First-principles data

rutile SnO2 (P42/mnm), complex of a substitutional nitrogen impurity at the oxygen site and a substitutional nitrogen impurity at the oxygen site (N_{O}–N_{O}), in its lowest form at each charge
functional: hybrid DFT (HSE06)
remark: the supercell may bias an open shell's anisotropy; not checked against measurements
hydrostatic strain-induced shift in formation energy for charge state q = +2 at ΔV/V = -1.5%, with E_F at the valence band maximum: 113 meV
hydrostatic strain-induced shift in formation energy for charge state q = +2 at ΔV/V = +1.5%, with E_F at the valence band maximum: -122 meV
formation energy at -2% (001) biaxial strain relative to the unstrained crystal, charge state +2, Fermi level at the valence band maximum: -6 meV
formation energy at +2% (001) biaxial strain relative to the unstrained crystal, charge state +2, Fermi level at the valence band maximum: -71 meV
ΔE_form (-1% strain, uniaxial stress ∥ [100], q = +2, E_F at VBM, most stable orientation): -44 meV
ΔE_form (+1% strain, uniaxial stress ∥ [100], q = +2, E_F at VBM, most stable orientation): -51 meV

4H-SiC (P63mc), substitutional beryllium impurity at the silicon site (Be_{Si}), in its lowest form at each charge
functional: hybrid DFT (HSE06)
remark: not checked against measurements
hydrostatic strain-induced shift in formation energy for charge state q = -2 at ΔV/V = -1.5%, with E_F at the valence band maximum: -14 meV
hydrostatic strain-induced shift in formation energy for charge state q = -2 at ΔV/V = +1.5%, with E_F at the valence band maximum: 8 meV
formation energy at -2% (001) biaxial strain relative to the unstrained crystal, charge state -2, Fermi level at the valence band maximum: -212 meV
formation energy at +2% (001) biaxial strain relative to the unstrained crystal, charge state -2, Fermi level at the valence band maximum: -188 meV
ΔE_form (-1% strain, uniaxial stress ∥ [100], q = -2, E_F at VBM, most stable orientation): -143 meV
ΔE_form (+1% strain, uniaxial stress ∥ [100], q = -2, E_F at VBM, most stable orientation): -71 meV

β-Si3N4 (P63/m), substitutional gallium impurity at the silicon site (Ga_{Si}), in its lowest form at each charge
functional: hybrid DFT (HSE06)
remark: the supercell may bias an open shell's anisotropy; not checked against measurements
ΔE^f (q = 0, hydrostatic, ΔV/V_0 = -1.5%): 166 meV
ΔE^f (q = 0, hydrostatic, ΔV/V_0 = +1.5%): -165 meV
change in defect formation energy at -2% biaxial strain in the (001) plane for charge state 0: 418 meV
change in defect formation energy at +2% biaxial strain in the (001) plane for charge state 0: -454 meV
change in defect formation energy at -1% strain under uniaxial stress along [100] for charge state 0, most favorable orientation: 30 meV
change in defect formation energy at +1% strain under uniaxial stress along [100] for charge state 0, most favorable orientation: -81 meV

fluorite-type CoSi2 (Fm-3m), Co on Si's site
functional: DFT (PBEsol)
remark: not checked against measurements
formation energy relative to the unstrained crystal at -1.5% hydrostatic volume strain: -16 meV
formation energy relative to the unstrained crystal at +1.5% hydrostatic volume strain: 15 meV
formation energy shift under -2% in-plane biaxial strain on (001): -21 meV
formation energy shift under +2% in-plane biaxial strain on (001): 12 meV
change in defect formation energy at -1% strain under uniaxial stress along [100]: -3 meV
change in defect formation energy at +1% strain under uniaxial stress along [100]: 2 meV

α-Ti, scandium on a lattice site (Sc_{Ti})
functional: DFT (PBEsol)
remark: this method missed its lab check
formation energy relative to the unstrained crystal at -1.5% hydrostatic volume strain: 57 meV
formation energy relative to the unstrained crystal at +1.5% hydrostatic volume strain: -57 meV
formation energy shift under -2% in-plane biaxial strain on (001): 114 meV
formation energy shift under +2% in-plane biaxial strain on (001): -118 meV
change in defect formation energy at -1% strain under uniaxial stress along [100]: 19 meV
change in defect formation energy at +1% strain under uniaxial stress along [100]: -14 meV

alpha-Al2O3, substitutional manganese impurity at the aluminum site (Mn_{Al}), in its lowest form at each charge
functional: hybrid DFT (HSE06)
remark: the supercell may bias an open shell's anisotropy; not checked against measurements
hydrostatic strain-induced shift in formation energy for charge state q = +1 at ΔV/V = -1.5%, with E_F at the valence band maximum: 33 meV
hydrostatic strain-induced shift in formation energy for charge state q = +1 at ΔV/V = +1.5%, with E_F at the valence band maximum: -31 meV
formation energy at -2% (001) biaxial strain relative to the unstrained crystal, charge state +1, Fermi level at the valence band maximum: 116 meV
formation energy at +2% (001) biaxial strain relative to the unstrained crystal, charge state +1, Fermi level at the valence band maximum: 94 meV
ΔE_form (-1% strain, uniaxial stress ∥ [100], q = +1, E_F at VBM, most stable orientation): 22 meV
ΔE_form (+1% strain, uniaxial stress ∥ [100], q = +1, E_F at VBM, most stable orientation): 18 meV

beta-Ga2O3 (C2/m), interstitial Ga, in its lowest form at each charge
functional: hybrid DFT (HSE06)
remark: not checked against measurements
hydrostatic strain-induced shift in formation energy for charge state q = +3 at ΔV/V = -1.5%, with E_F at the valence band maximum: 286 meV
hydrostatic strain-induced shift in formation energy for charge state q = +3 at ΔV/V = +1.5%, with E_F at the valence band maximum: -286 meV
formation energy at -2% (001) biaxial strain relative to the unstrained crystal, charge state +3, Fermi level at the valence band maximum: 448 meV
formation energy at +2% (001) biaxial strain relative to the unstrained crystal, charge state +3, Fermi level at the valence band maximum: -202 meV
strain-induced shift in formation energy for charge state q = +3 with E_F at the valence band maximum, uniaxial stress along [100], ε = -1%: 68 meV
strain-induced shift in formation energy for charge state q = +3 with E_F at the valence band maximum, uniaxial stress along [100], ε = +1%: -74 meV

ferroelectric orthorhombic HfO2, complex of a substitutional magnesium impurity at the hafnium site and interstitial hydrogen (Mg_{Hf}–H_{i}), in its lowest form at each charge
functional: hybrid DFT (HSE06)
remark: the pair may not be bound; not checked against measurements
hydrostatic strain-induced shift in formation energy for charge state q = -3 at ΔV/V = -1.5%, with E_F at the valence band maximum: 139 meV
hydrostatic strain-induced shift in formation energy for charge state q = -3 at ΔV/V = +1.5%, with E_F at the valence band maximum: -136 meV
formation energy at -2% (001) biaxial strain relative to the unstrained crystal, charge state -3, Fermi level at the valence band maximum: -5 meV
formation energy at +2% (001) biaxial strain relative to the unstrained crystal, charge state -3, Fermi level at the valence band maximum: -142 meV
strain-induced shift in formation energy for charge state q = -3 with E_F at the valence band maximum, uniaxial stress along [100], ε = -1%: -57 meV
strain-induced shift in formation energy for charge state q = -3 with E_F at the valence band maximum, uniaxial stress along [100], ε = +1%: 42 meV

FeSi-type CoSi, substitutional lithium impurity at the cobalt site (Li_{Co})
functional: DFT (PBEsol)
remark: not checked against measurements
formation energy relative to the unstrained crystal at -1.5% hydrostatic volume strain: 42 meV
formation energy relative to the unstrained crystal at +1.5% hydrostatic volume strain: -45 meV
formation energy shift under -2% in-plane biaxial strain on (001): 69 meV
formation energy shift under +2% in-plane biaxial strain on (001): -69 meV
change in defect formation energy at -1% strain under uniaxial stress along [100]: 13 meV
change in defect formation energy at +1% strain under uniaxial stress along [100]: -12 meV

cubic C (Fd-3m), arsenic–vacancy pair (As_{C}–V_{C}), in its lowest form at each charge
functional: hybrid DFT (HSE06)
ΔE^f (q = 0, hydrostatic, ΔV/V_0 = -1.5%): 220 meV
ΔE^f (q = 0, hydrostatic, ΔV/V_0 = +1.5%): -220 meV
change in defect formation energy at -2% biaxial strain in the (001) plane, most favorable orientation, charge state 0: 397 meV
change in defect formation energy at +2% biaxial strain in the (001) plane, most favorable orientation, charge state 0: -611 meV
change in defect formation energy at -1% strain under uniaxial stress along [110] for charge state 0, most favorable orientation: -45 meV
change in defect formation energy at +1% strain under uniaxial stress along [110] for charge state 0, most favorable orientation: -318 meV

Ni (Fm-3m), In on Ni's site
functional: RPBE
remark: this method missed its lab check
formation energy relative to the unstrained crystal at -1.5% hydrostatic volume strain: 159 meV
formation energy relative to the unstrained crystal at +1.5% hydrostatic volume strain: -153 meV
formation energy shift under -2% in-plane biaxial strain on (111): 313 meV
formation energy shift under +2% in-plane biaxial strain on (111): -282 meV
change in defect formation energy at -1% strain under uniaxial stress along [100]: 30 meV
change in defect formation energy at +1% strain under uniaxial stress along [100]: -30 meV

MnP-type NiSi, substitutional platinum impurity at the nickel site (Pt_{Ni})
functional: DFT (PBEsol)
remark: not checked against measurements
formation energy relative to the unstrained crystal at -1.5% hydrostatic volume strain: 123 meV
formation energy relative to the unstrained crystal at +1.5% hydrostatic volume strain: -115 meV
formation energy shift under -2% in-plane biaxial strain on (001): 172 meV
formation energy shift under +2% in-plane biaxial strain on (001): -140 meV
change in defect formation energy at -1% strain under uniaxial stress along [100]: 31 meV
change in defect formation energy at +1% strain under uniaxial stress along [100]: -28 meV

rutile GeO2 (P42/mnm), Ni on Ge's site, in its lowest form at each charge
functional: hybrid DFT (HSE06)
remark: the supercell may bias an open shell's anisotropy; not checked against measurements
hydrostatic strain-induced shift in formation energy for charge state q = -2 at ΔV/V = -1.5%, with E_F at the valence band maximum: 156 meV
hydrostatic strain-induced shift in formation energy for charge state q = -2 at ΔV/V = +1.5%, with E_F at the valence band maximum: -154 meV
formation energy at -2% (001) biaxial strain relative to the unstrained crystal, charge state -2, Fermi level at the valence band maximum: 283 meV
formation energy at +2% (001) biaxial strain relative to the unstrained crystal, charge state -2, Fermi level at the valence band maximum: -228 meV
strain-induced shift in formation energy for charge state q = -2 with E_F at the valence band maximum, uniaxial stress along [100], ε = -1%: 47 meV
strain-induced shift in formation energy for charge state q = -2 with E_F at the valence band maximum, uniaxial stress along [100], ε = +1%: -25 meV

GaN, complex of a substitutional boron impurity at the gallium site and a substitutional boron impurity at the gallium site (B_{Ga}–B_{Ga}), in its lowest form at each charge
functional: hybrid DFT (HSE06)
remark: the pair may not be bound; not checked against measurements
ΔE^f (q = 0, hydrostatic, ΔV/V_0 = -1.5%): -502 meV
ΔE^f (q = 0, hydrostatic, ΔV/V_0 = +1.5%): 482 meV
change in defect formation energy at -2% biaxial strain in the (001) plane for charge state 0: -1072 meV
change in defect formation energy at +2% biaxial strain in the (001) plane for charge state 0: 950 meV
change in defect formation energy at -1% strain under uniaxial stress along [100] for charge state 0, most favorable orientation: -174 meV
change in defect formation energy at +1% strain under uniaxial stress along [100] for charge state 0, most favorable orientation: 170 meV

HfZrO4 (Pc), Ga on Hf's site, an ordered alloy, in its lowest form at each charge
functional: hybrid DFT (HSE06)
remark: not checked against measurements
hydrostatic strain-induced shift in formation energy for charge state q = -1 at ΔV/V = -1.5%, with E_F at the valence band maximum: -9 meV
hydrostatic strain-induced shift in formation energy for charge state q = -1 at ΔV/V = +1.5%, with E_F at the valence band maximum: -2 meV
formation energy at -2% (001) biaxial strain relative to the unstrained crystal, charge state -1, Fermi level at the valence band maximum: -88 meV
formation energy at +2% (001) biaxial strain relative to the unstrained crystal, charge state -1, Fermi level at the valence band maximum: -62 meV
strain-induced shift in formation energy for charge state q = -1 with E_F at the valence band maximum, uniaxial stress along [100], ε = -1%: -3 meV
strain-induced shift in formation energy for charge state q = -1 with E_F at the valence band maximum, uniaxial stress along [100], ε = +1%: -12 meV

monoclinic ZrO2 (P21/c), complex of a substitutional carbon impurity at the oxygen site and a substitutional fluorine impurity at the oxygen site (C_{O}–F_{O}), in its lowest form at each charge
functional: hybrid DFT (HSE06)
remark: not checked against measurements
hydrostatic strain-induced shift in formation energy for charge state q = -1 at ΔV/V = -1.5%, with E_F at the valence band maximum: 140 meV
hydrostatic strain-induced shift in formation energy for charge state q = -1 at ΔV/V = +1.5%, with E_F at the valence band maximum: -110 meV
formation energy at -2% (001) biaxial strain relative to the unstrained crystal, charge state -1, Fermi level at the valence band maximum: 312 meV
formation energy at +2% (001) biaxial strain relative to the unstrained crystal, charge state -1, Fermi level at the valence band maximum: -246 meV
strain-induced shift in formation energy for charge state q = -1 with E_F at the valence band maximum, uniaxial stress along [100], ε = -1%: 94 meV
strain-induced shift in formation energy for charge state q = -1 with E_F at the valence band maximum, uniaxial stress along [100], ε = +1%: -89 meV

alpha-quartz SiO2 (P3221), interstitial C, in its lowest form at each charge
functional: hybrid DFT (HSE06)
remark: the supercell may bias an open shell's anisotropy; not checked against measurements
hydrostatic strain-induced shift in formation energy for charge state q = -1 at ΔV/V = -1.5%, with E_F at the valence band maximum: 18 meV
hydrostatic strain-induced shift in formation energy for charge state q = -1 at ΔV/V = +1.5%, with E_F at the valence band maximum: -13 meV
formation energy at -2% (001) biaxial strain relative to the unstrained crystal, charge state -1, Fermi level at the valence band maximum: 96 meV
formation energy at +2% (001) biaxial strain relative to the unstrained crystal, charge state -1, Fermi level at the valence band maximum: -70 meV
ΔE_form (-1% strain, uniaxial stress ∥ [100], q = -1, E_F at VBM, most stable orientation): -10 meV
ΔE_form (+1% strain, uniaxial stress ∥ [100], q = -1, E_F at VBM, most stable orientation): -63 meV

Ag, zirconium on a lattice site (Zr_{Ag})
functional: DFT (PBEsol)
remark: this method missed its lab check
formation energy relative to the unstrained crystal at -1.5% hydrostatic volume strain: 58 meV
formation energy relative to the unstrained crystal at +1.5% hydrostatic volume strain: -54 meV
formation energy shift under -2% in-plane biaxial strain on (111): 96 meV
formation energy shift under +2% in-plane biaxial strain on (111): -60 meV
change in defect formation energy at -1% strain under uniaxial stress along [100]: 5 meV
change in defect formation energy at +1% strain under uniaxial stress along [100]: -7 meV

hcp Co (P63/mmc), Pt on Co's site
functional: RPBE
remark: this method missed its lab check
formation energy relative to the unstrained crystal at -1.5% hydrostatic volume strain: 113 meV
formation energy relative to the unstrained crystal at +1.5% hydrostatic volume strain: -107 meV
formation energy shift under -2% in-plane biaxial strain on (001): 258 meV
formation energy shift under +2% in-plane biaxial strain on (001): -216 meV
change in defect formation energy at -1% strain under uniaxial stress along [100]: 35 meV
change in defect formation energy at +1% strain under uniaxial stress along [100]: -31 meV

InGaZnO4 (P2/m), Ag on Ga's site, with its cations ordered, in its lowest form at each charge
functional: hybrid DFT (HSE06)
remark: the supercell may bias an open shell's anisotropy; not checked against measurements
hydrostatic strain-induced shift in formation energy for charge state q = -1 at ΔV/V = -1.5%, with E_F at the valence band maximum: 140 meV
hydrostatic strain-induced shift in formation energy for charge state q = -1 at ΔV/V = +1.5%, with E_F at the valence band maximum: -141 meV
formation energy at -2% (001) biaxial strain relative to the unstrained crystal, charge state -1, Fermi level at the valence band maximum: 404 meV
formation energy at +2% (001) biaxial strain relative to the unstrained crystal, charge state -1, Fermi level at the valence band maximum: -352 meV
strain-induced shift in formation energy for charge state q = -1 with E_F at the valence band maximum, uniaxial stress along [100], ε = -1%: 34 meV
strain-induced shift in formation energy for charge state q = -1 with E_F at the valence band maximum, uniaxial stress along [100], ε = +1%: -36 meV

CsCl-type RuAl, substitutional zinc impurity at the ruthenium site (Zn_{Ru})
functional: DFT (PBEsol)
remark: not checked against measurements
formation energy relative to the unstrained crystal at -1.5% hydrostatic volume strain: 32 meV
formation energy relative to the unstrained crystal at +1.5% hydrostatic volume strain: -36 meV
formation energy shift under -2% in-plane biaxial strain on (001): 21 meV
formation energy shift under +2% in-plane biaxial strain on (001): -66 meV
change in defect formation energy at -1% strain under uniaxial stress along [100]: 6 meV
change in defect formation energy at +1% strain under uniaxial stress along [100]: -10 meV

zinc-blende GaAs (F-43m), interstitial W, in its lowest form at each charge
functional: hybrid DFT (HSE06)
hydrostatic strain-induced shift in formation energy for charge state q = +1 at ΔV/V = -1.5%, with E_F at the valence band maximum: 59 meV
hydrostatic strain-induced shift in formation energy for charge state q = +1 at ΔV/V = +1.5%, with E_F at the valence band maximum: -54 meV
formation energy shift for q = +1 at E_F = E_V under -2% in-plane biaxial strain on (001), energetically preferred orientation: 157 meV
formation energy shift for q = +1 at E_F = E_V under +2% in-plane biaxial strain on (001), energetically preferred orientation: 48 meV
ΔE_form (-1% strain, uniaxial stress ∥ [110], q = +1, E_F at VBM, most stable orientation): 70 meV
ΔE_form (+1% strain, uniaxial stress ∥ [110], q = +1, E_F at VBM, most stable orientation): 1 meV

ZnO, substitutional cobalt impurity at the zinc site (Co_{Zn}), in its lowest form at each charge
functional: hybrid DFT (HSE06)
remark: not checked against measurements
ΔE^f (q = 0, hydrostatic, ΔV/V_0 = -1.5%): 3 meV
ΔE^f (q = 0, hydrostatic, ΔV/V_0 = +1.5%): -3 meV
change in defect formation energy at -2% biaxial strain in the (001) plane for charge state 0: 5 meV
change in defect formation energy at +2% biaxial strain in the (001) plane for charge state 0: -8 meV
change in defect formation energy at -1% strain under uniaxial stress along [100] for charge state 0, most favorable orientation: 1 meV
change in defect formation energy at +1% strain under uniaxial stress along [100] for charge state 0, most favorable orientation: -1 meV

Si, complex of tin on a lattice site and interstitial carbon (Sn_{Si}–C_{i}), in its lowest form at each charge
functional: hybrid DFT (HSE06)
hydrostatic strain-induced shift in formation energy for charge state q = +1 at ΔV/V = -1.5%, with E_F at the valence band maximum: 189 meV
hydrostatic strain-induced shift in formation energy for charge state q = +1 at ΔV/V = +1.5%, with E_F at the valence band maximum: -185 meV
formation energy shift for q = +1 at E_F = E_V under -2% in-plane biaxial strain on (001), energetically preferred orientation: 80 meV
formation energy shift for q = +1 at E_F = E_V under +2% in-plane biaxial strain on (001), energetically preferred orientation: -311 meV
ΔE_form (-1% strain, uniaxial stress ∥ [110], q = +1, E_F at VBM, most stable orientation): 10 meV
ΔE_form (+1% strain, uniaxial stress ∥ [110], q = +1, E_F at VBM, most stable orientation): -108 meV

bixbyite In2O3 (Ia-3), F on O's site, in its lowest form at each charge
functional: hybrid DFT (HSE06)
remark: not checked against measurements
hydrostatic strain-induced shift in formation energy for charge state q = +1 at ΔV/V = -1.5%, with E_F at the valence band maximum: 34 meV
hydrostatic strain-induced shift in formation energy for charge state q = +1 at ΔV/V = +1.5%, with E_F at the valence band maximum: -35 meV
formation energy shift for q = +1 at E_F = E_V under -2% in-plane biaxial strain on (001), energetically preferred orientation: 63 meV
formation energy shift for q = +1 at E_F = E_V under +2% in-plane biaxial strain on (001), energetically preferred orientation: -33 meV
ΔE_form (-1% strain, uniaxial stress ∥ [110], q = +1, E_F at VBM, most stable orientation): 2 meV
ΔE_form (+1% strain, uniaxial stress ∥ [110], q = +1, E_F at VBM, most stable orientation): -18 meV

A-type La2O3, substitutional titanium impurity at the lanthanum site (Ti_{La}), in its lowest form at each charge
functional: hybrid DFT (HSE06)
remark: not checked against measurements
hydrostatic strain-induced shift in formation energy for charge state q = +1 at ΔV/V = -1.5%, with E_F at the valence band maximum: -6 meV
hydrostatic strain-induced shift in formation energy for charge state q = +1 at ΔV/V = +1.5%, with E_F at the valence band maximum: -13 meV
formation energy at -2% (001) biaxial strain relative to the unstrained crystal, charge state +1, Fermi level at the valence band maximum: -344 meV
formation energy at +2% (001) biaxial strain relative to the unstrained crystal, charge state +1, Fermi level at the valence band maximum: 312 meV
ΔE_form (-1% strain, uniaxial stress ∥ [100], q = +1, E_F at VBM, most stable orientation): 3 meV
ΔE_form (+1% strain, uniaxial stress ∥ [100], q = +1, E_F at VBM, most stable orientation): 38 meV

MgO (Fm-3m), vacancy of Mg next to interstitial H, in its lowest form at each charge
functional: hybrid DFT (HSE06)
remark: not checked against measurements
hydrostatic strain-induced shift in formation energy for charge state q = -1 at ΔV/V = -1.5%, with E_F at the valence band maximum: 39 meV
hydrostatic strain-induced shift in formation energy for charge state q = -1 at ΔV/V = +1.5%, with E_F at the valence band maximum: -44 meV
formation energy shift for q = -1 at E_F = E_V under -2% in-plane biaxial strain on (001), energetically preferred orientation: -52 meV
formation energy shift for q = -1 at E_F = E_V under +2% in-plane biaxial strain on (001), energetically preferred orientation: -204 meV
ΔE_form (-1% strain, uniaxial stress ∥ [110], q = -1, E_F at VBM, most stable orientation): -29 meV
ΔE_form (+1% strain, uniaxial stress ∥ [110], q = -1, E_F at VBM, most stable orientation): -85 meV

Al, silicon on a lattice site (Si_{Al})
functional: DFT (PBEsol)
remark: this method missed its lab check
formation energy relative to the unstrained crystal at -1.5% hydrostatic volume strain: -19 meV
formation energy relative to the unstrained crystal at +1.5% hydrostatic volume strain: 18 meV
formation energy shift under -2% in-plane biaxial strain on (111): -33 meV
formation energy shift under +2% in-plane biaxial strain on (111): 25 meV
change in defect formation energy at -1% strain under uniaxial stress along [100]: -3 meV
change in defect formation energy at +1% strain under uniaxial stress along [100]: 5 meV

L12 Al3Sc (Pm-3m), Cd on Sc's site
functional: DFT (PBEsol)
remark: not checked against measurements
formation energy relative to the unstrained crystal at -1.5% hydrostatic volume strain: 54 meV
formation energy relative to the unstrained crystal at +1.5% hydrostatic volume strain: -54 meV
formation energy shift under -2% in-plane biaxial strain on (001): 93 meV
formation energy shift under +2% in-plane biaxial strain on (001): -129 meV
change in defect formation energy at -1% strain under uniaxial stress along [100]: 20 meV
change in defect formation energy at +1% strain under uniaxial stress along [100]: -26 meV

diamond-cubic Ge (Fd-3m), Co on Ge's site, in its lowest form at each charge
functional: hybrid DFT (HSE06)
hydrostatic strain-induced shift in formation energy for charge state q = -2 at ΔV/V = -1.5%, with E_F at the valence band maximum: 6 meV
hydrostatic strain-induced shift in formation energy for charge state q = -2 at ΔV/V = +1.5%, with E_F at the valence band maximum: -10 meV
formation energy shift for q = -2 at E_F = E_V under -2% in-plane biaxial strain on (001), energetically preferred orientation: -211 meV
formation energy shift for q = -2 at E_F = E_V under +2% in-plane biaxial strain on (001), energetically preferred orientation: -388 meV
ΔE_form (-1% strain, uniaxial stress ∥ [110], q = -2, E_F at VBM, most stable orientation): -136 meV
ΔE_form (+1% strain, uniaxial stress ∥ [110], q = -2, E_F at VBM, most stable orientation): -93 meV

CaF2-type NiSi2, nickel-on-silicon antisite (Ni_{Si})
functional: DFT (PBEsol)
remark: not checked against measurements
formation energy relative to the unstrained crystal at -1.5% hydrostatic volume strain: -115 meV
formation energy relative to the unstrained crystal at +1.5% hydrostatic volume strain: 110 meV
formation energy shift under -2% in-plane biaxial strain on (001): -45 meV
formation energy shift under +2% in-plane biaxial strain on (001): 148 meV
change in defect formation energy at -1% strain under uniaxial stress along [100]: -5 meV
change in defect formation energy at +1% strain under uniaxial stress along [100]: 19 meV

WC-type TaN, substitutional antimony impurity at the tantalum site (Sb_{Ta})
functional: DFT (PBEsol)
remark: a doubtful electronic state; not checked against measurements
formation energy relative to the unstrained crystal at -1.5% hydrostatic volume strain: 155 meV
formation energy relative to the unstrained crystal at +1.5% hydrostatic volume strain: -159 meV
formation energy shift under -2% in-plane biaxial strain on (001): 141 meV
formation energy shift under +2% in-plane biaxial strain on (001): -214 meV
change in defect formation energy at -1% strain under uniaxial stress along [100]: 29 meV
change in defect formation energy at +1% strain under uniaxial stress along [100]: -33 meV